Computed values

Within transition-state theory on rev-vdW-DF2//r²SCAN+rVV10, the etch step (*Si)2SiF2 + HF(g) + HF(g) → (*Si)SiF3 + *SiH + HF(g) (HF breaking the Si-Si back bond, with a second HF as the proton's relay; once the site has reacted with 1 HF) on (111) surface of silicon with one H atop every top-layer Si atom (1.15 nm² cell) (remark: r2SCAN+rVV10 missed its lab check on barriers) is found to have a lg(k/s⁻¹) at 25 °C, reactant already adsorbed of -9.5, a lg(k/s⁻¹) at 250 °C, reactant already adsorbed of -0.2 and a lg(k/s⁻¹) at 600 °C, reactant already adsorbed of 4.8.
The reaction O-SiPh(OMe)2* + H2O → O-Si(OH)(OMe)2* + C6H6 (co-reactant's ligand exchange; following O-H* + SiPh(OMe)3 → O-SiPh(OMe)2* + MeOH; the grafted Si is bonded to one O of the surface) on α-cristobalite SiO2(101) surface with a single-silanol density of 4.9 nm⁻² (1.63 nm² cell) was studied in transition-state theory on r²SCAN+rVV10 (remark: this method missed its lab check on barriers), where its common logarithm of the rate constant in s⁻¹ for the adsorbed reactant to cross the barrier at 300 °C equals -4.4 and its common logarithm of the rate constant in s⁻¹ for the adsorbed reactant to cross the barrier at 400 °C equals -1.9.
The reaction GeCl2(g) + Cl* → GeCl3* (insertion in a surface bond) at a surface Ge atom next to Si on chlorine-terminated Si(001)-2×1 surface (2.36 nm² cell) was studied in transition-state theory on HSE06-D3(BJ)//r²SCAN+rVV10 with a CCSD(T) cluster correction (remark: not checked against measurements), where its lg(k/s⁻¹) for passage over the barrier from the adsorbed state at 800 °C equals 7.8 and its lg(k/s⁻¹) for passage over the barrier from the adsorbed state at 1000 °C equals 8.4.